Simulation summary

## gas-phase abstraction Ir(acac)(CO)2 + CH3 → Ir(CH3C(O)CHC(CH2)O)(CO)2 + CH4, acac: acetylacetonate
ωB97X-D3(BJ) results
Hirshfeld partial charge on the Ir atom of the first product: 0.09 e
C-H distance (new bond, second product): 1.10 Å
Mayer bond order between the newly bonded C and H atoms in the second product: 1.00
net charge on C in the second product from Hirshfeld population analysis: -0.17 e

## gas-phase abstraction Ir(MeCp)(chd) + OH → Ir(cyclo[C(CH2)CHCHCHCH])(chd) + H2O, chd: 1,3-cyclohexadiene
ωB97X-D3(BJ) results
Hirshfeld partial charge on the Ir atom of the first product: 0.16 e
O-H distance (new bond, second product): 0.96 Å
Mayer bond order between the newly bonded O and H atoms in the second product: 1.00
net charge on O in the second product from Hirshfeld population analysis: -0.33 e